Computed values

With DFT-PBEsol, we obtain for La4InSbSe2 in P2/m a density of 6.475 g/cm³, a mean distance to the nearest neighbour of 3.085 Å, a lattice constant a of 7.672 Å, a lattice constant b of 4.353 Å, a lattice constant c of 7.707 Å and a β of the conventional cell of 108.8 °.
With DFT-r2SCAN, we obtain for the Co-Pt-Ni compound Co2Pt2Ni3 in Cm a density of 13.36 g/cm³, a mean distance to the nearest neighbour of 2.529 Å, a lattice constant a of 8.105 Å, a lattice constant b of 3.665 Å, a lattice constant c of 5.792 Å and a β of the conventional cell of 98.59 °.
With rev-vdW-DF2, we obtain for Ge2RhSe2Te2 in C2/m a density of 6.457 g/cm³, a mean distance to the nearest neighbour of 2.525 Å, a lattice constant a of 11.50 Å, a lattice constant b of 3.831 Å, a lattice constant c of 8.619 Å and a β of the conventional cell of 116.4 °.
Calculations on BaYFeNiO5 in P4mm with DFT-r2SCAN yield a density of 6.123 g/cm³, a mean distance to the nearest neighbour of 2.093 Å, a lattice constant a of 3.897 Å, a lattice constant c of 7.514 Å and a mean distance from the Fe site to its 5 nearest neighbours of 1.975 Å.
Calculations on the copper vanadium fluoride CuVF6 in R-3 with DFT-r2SCAN yield a density of 4.011 g/cm³, a mean distance to the nearest neighbour of 1.849 Å, a lattice constant a of 4.922 Å, a lattice constant c of 13.53 Å and a mean distance from the Cu site to its 6 nearest neighbours of 2.053 Å.
Calculations on Sn2LaTaO6 in R-3 with DFT-HSE06 yield a density of 7.036 g/cm³, a mean distance to the nearest neighbour of 2.093 Å, a lattice constant a of 6.322 Å, a lattice constant c of 13.36 Å and a mean distance from the Sn site to its 6 nearest neighbours of 2.481 Å.
Calculations on the zinc lanthanum bismuth oxide Zn2LaBiO6 in R-3 with DFT-PBEsol yield a density of 6.734 g/cm³, a mean distance to the nearest neighbour of 2.049 Å, a lattice constant a of 5.421 Å, a lattice constant c of 16.70 Å and a mean distance from the Zn site to its 6 nearest neighbours of 2.183 Å.
Calculations on the niobium molybdenum carbide NbMoC2 in P-6m2 with DFT-r2SCAN yield a density of 8.087 g/cm³ and a mean distance to the nearest neighbour of 2.212 Å.